Computed values

Compound, Case, Functional, Remark, Initial-state Ga 1s binding-energy shift (relative to its element's mean in the defect-free film) [eV], Initial-state Ga 1s binding-energy shift (relative to the same atom without the defect) [eV]
amorphous InGaZnO4 with a low mass density of 5.53 g cm⁻³, "Ga atom (bonded to 4 O; 3.78 Å from the defect) at an O vacancy (charge 0; the missing O was bonded to 1 Ga and 2 Zn; nearest metals Ga at 1.4 Å, Zn at 1.8 Å, Ga at 2.9 Å, Zn at 3.1 Å and Ga at 3.8 Å)", r2SCAN, not checked against measurements; a learned potential made the glass; with the core hole its sign may differ, 0.16, -0.06